Calculated properties

Pt3Sb2 (Ibam) / PET-OMAD-S (machine-learned potential) / atomic volume: 18.9 A^3/atom
zirconium rhodium germanide (Zr4RhGe) (I422, tetragonal) / HSEsol / electronic DOS in a window of about ±0.4 eV centered on the Fermi energy: 0.752 states/eV per atom
intermetallic Co3Ni2 (R-3m, rhombohedral), (11-20)-oriented surface, 4.9 Å thick layer / DFT-PBEsol / net magnetic moment μ: 1.32 μB per atom
Y2SiSe (R-3m, rhombohedral), (11-20)-oriented surface, 8.1 Å thick layer / DFT-PBEsol / surface energy: 1.34 J m-2
intermetallic Ti4MoNi (P4/mmm, tetragonal) / rVV10 / calculated energy gap: 0.00 eV
intermetallic MnFeIr6 (P4/mmm, tetragonal) / PBEsol+DMFT / maximum PM-phase persistent d-shell moment: 1.090 Bohr magnetons / max. instantaneous d moment: 2.349 Bohr magnetons / ratio of the quasiparticle effective mass to the band mass: 1.664
cesium rubidium mercury telluride (CsRbHgTe) (F-43m, cubic), neutral antisite Te on the Hg sublattice, 32 atoms per supercell, pure elements as reference / MACE-MPA-0 (machine-learned potential) / defect formation enthalpy ΔH_f: -0.15 eV
ordered CdS0.2Te0.8 (Cm, monoclinic), P dopant on a Te site (site 4 of 4), substituted fraction x = 1/12 / DFT-r2SCAN / substitutional energy: 1.72 eV